DFT results

When Zn4SSe3 (No. 8) is calculated with HSE06, the onset of strong absorption (10 per μm) is 3.908 eV, the reflectance at 589 nm is 19.90 %, the refractive index at 589 nm is 2.611, the extinction coefficient at 589 nm is 0.000, the refractive index at 193 nm is 3.548 and the extinction coefficient at 193 nm is 1.465. We ran HSE06 on YGa2ScN4 (Pmm2) and found that its onset of strong absorption (10 per μm) is 4.196 eV, its reflectance at 589 nm is 17.15 %, its refractive index at 589 nm is 2.414, its extinction coefficient at 589 nm is 0.000, its refractive index at 193 nm is 2.366 and its extinction coefficient at 193 nm is 2.153. We ran PBEsol on Sc4C3 (No. 220) and found that its onset of strong absorption (10 per μm) is 1.204 eV, its reflectance at 589 nm is 51.15 %, its refractive index at 589 nm is 4.297, its extinction coefficient at 589 nm is 2.670, its refractive index at 193 nm is 2.025 and its extinction coefficient at 193 nm is 2.096. When Sn2Ge3STe4 (No. 8) is calculated with r²SCAN, the onset of strong absorption (10 per μm) is 0.821 eV, the reflectance at 589 nm is 71.40 %, the refractive index at 589 nm is 4.491, the extinction coefficient at 589 nm is 5.715, the refractive index at 193 nm is 1.327 and the extinction coefficient at 193 nm is 1.945. We ran HSE06 on Ba7SrGe4As8 (P1) and found that its onset of strong absorption (10 per μm) is 1.685 eV, its reflectance at 589 nm is 35.14 %, its refractive index at 589 nm is 3.661, its extinction coefficient at 589 nm is 0.924, its refractive index at 193 nm is 1.522 and its extinction coefficient at 193 nm is 1.992. We ran DD-RSH-CAM on NbTaSc2O8 (No. 3) and found that its onset of strong absorption (10 per μm) is 6.231 eV, its reflectance at 589 nm is 12.37 %, its refractive index at 589 nm is 2.085, its extinction coefficient at 589 nm is 0.000, its refractive index at 193 nm is 2.990 and its extinction coefficient at 193 nm is 0.328. We ran SCAN0 on AlGa3As3Sb (No. 8) and found that its onset of strong absorption (10 per μm) is 3.024 eV, its reflectance at 589 nm is 29.41 %, its refractive index at 589 nm is 3.367, its extinction coefficient at 589 nm is 0.096, its refractive index at 193 nm is 1.851 and its extinction coefficient at 193 nm is 2.944. We ran LAK on B2CSe (No. 122) and found that its onset of strong absorption (10 per μm) is 4.342 eV, its reflectance at 589 nm is 23.71 %, its refractive index at 589 nm is 2.898, its extinction coefficient at 589 nm is 0.002, its refractive index at 193 nm is 3.925 and its extinction coefficient at 193 nm is 2.427. When Hg2AgCu3Si2Se4Te4 (No. 5) is calculated with HSE06, the onset of strong absorption (10 per μm) is 1.920 eV, the reflectance at 589 nm is 36.97 %, the refractive index at 589 nm is 3.880, the extinction coefficient at 589 nm is 0.898, the refractive index at 193 nm is 2.052 and the extinction coefficient at 193 nm is 1.923. When CdAl4As4Se (Cm) is calculated with B1WC, the onset of strong absorption (10 per μm) is 3.086 eV, the reflectance at 589 nm is 26.90 %, the refractive index at 589 nm is 3.155, the extinction coefficient at 589 nm is 0.000, the refractive index at 193 nm is 1.836 and the extinction coefficient at 193 nm is 2.816. We ran DD-r²SCANH on Ba3SiS5 (No. 215) and found that its onset of strong absorption (10 per μm) is 4.977 eV, its reflectance at 589 nm is 11.58 %, its refractive index at 589 nm is 2.032, its extinction coefficient at 589 nm is 0.000, its refractive index at 193 nm is 2.466 and its extinction coefficient at 193 nm is 0.564. When SrTeV2O8 (No. 12) is calculated with r²SCAN, the onset of strong absorption (10 per μm) is 2.222 eV, the reflectance at 589 nm is 24.59 %, the refractive index at 589 nm is 2.959 and the refractive index at 193 nm is 2.237. When K2TlCsS2 (No. 31) is calculated with HSE06, the onset of strong absorption (10 per μm) is 3.026 eV, the reflectance at 589 nm is 16.09 %, the refractive index at 589 nm is 2.340, the extinction coefficient at 589 nm is 0.000, the refractive index at 193 nm is 1.293 and the extinction coefficient at 193 nm is 1.212. When InScLuF7 (No. 71) is calculated with HSE06, the onset of strong absorption (10 per μm) is 5.518 eV, the reflectance at 589 nm is 6.072 %, the refractive index at 589 nm is 1.654, the extinction coefficient at 589 nm is 0.000, the refractive index at 193 nm is 1.666 and the extinction coefficient at 193 nm is 0.977. When HfZnN2 (No. 43) is calculated with r²SCAN, the onset of strong absorption (10 per μm) is 3.875 eV, the reflectance at 589 nm is 20.35 %, the refractive index at 589 nm is 2.644, the extinction coefficient at 589 nm is 0.000, the refractive index at 193 nm is 2.563 and the extinction coefficient at 193 nm is 2.055. We ran r²SCAN on CuBiBaS3 (No. 63) and found that its onset of strong absorption (10 per μm) is 2.298 eV, its reflectance at 589 nm is 31.62 %, its refractive index at 589 nm is 3.548, its extinction coefficient at 589 nm is 0.264, its refractive index at 193 nm is 1.463 and its extinction coefficient at 193 nm is 1.927.